Zn2BiSbO6 (space group R-3) by PBEsol → E_f -1.4 eV/atom
WSe₂ (space group R3m, no. 160), at the lattice parameters of WS₂ by vdW-DF-cx → calculated energy gap 0.6 eV [experiment: unstrained WSe2 (P63/mmc): band gap 1.16 eV (single crystal, indirect, photocurrent spectroscopy)]
ZnIn₂ (space group I4/mcm, no. 140) by r2SCAN → intrinsic resistivity at 300 K 13 micro-ohm cm
Nb₆Mo₂WPt₃ (space group Immm, no. 71) by r2SCAN → mean atomic volume 17 Å3/atom
Ti₂Sn₃S₇Se₃ (space group P3m1, no. 156), under uniaxial strain of +1.5% in the [112̄0] direction by rVV10 (remark: doubtful: the cells may differ in a second way, such as a distortion that only some of them made, so their differences needn't come from the stated change) → average nearest-neighbor distance 2.566 Å, shortest bond length from S to its first coordination sphere 2.454 Å
Cd₄ZnS₄Te (space group I4̄m2, no. 119) by PBEsol (remark: without LO-TO splitting) → ω_max(Γ) 285 cm-1
In₅P₂As₂Sb (space group Cm, no. 8), under uniaxial strain of +1.6% in the [100] direction, other dimensions fixed by HSE06 → calculated energy gap 0.3 eV
MoPt₂Au₂ (space group P3̄m1, no. 164) by EAM (force field) → mean atomic volume 16 Å3/atom